Rb2Li2TeSe (Imma), +2% uniaxial strain along [001] by DD-r²SCANH+SOC -> calculated lowest direct bandgap 3.845 eV
CoAu (#129) by PET-OMat-S (machine-learned potential) (remark: without LO-TO splitting) -> highest-frequency Γ mode without LO–TO splitting 235 cm-1